Simulation summary

Formula  Space group  Functional  Mean electron mass [electron masses]
CsMgBi  P4/nmm  LDA  0.08